the reaction SiCl$_{3}$(OAc)(g) + e⁻ → SiCl$_{3}$⁺(g) + OAc⁻(g) + e⁻ was studied in PBE0-D3(BJ)//ωB97X-D3(BJ) (remark: not checked against measurements), where its thermochemical reaction threshold ΔE(0 K) equals 9.59 eV.
the dissociation of an isolated AlH$_{2}$F molecule into AlHF and H⁻ upon capture of a free electron was studied in ωB97M-V//ωB97X-D3(BJ) (remark: not checked against measurements), where its thermochemical reaction threshold ΔE(0 K) equals 2.87 eV.